DFT results

[r2SCAN+SOC] InYBa₂O₅ (space group #36), holes (remark: The holes are so heavy that they may hop rather than move in bands, which the calculation assumes): Seebeck coefficient at 900 K and a carrier concentration of 1e+18 cm⁻³ = 868 μV/K, Seebeck coefficient at 900 K and a carrier concentration of 1e+19 cm⁻³ = 670 μV/K, Seebeck coefficient at 900 K and a carrier concentration of 1e+20 cm⁻³ = 472 μV/K, Seebeck coefficient at 900 K and a carrier concentration of 1e+21 cm⁻³ = 276 μV/K
[r2SCAN+U] perovskite CoKF₃: net magnetization = 0.0 μ_B/atom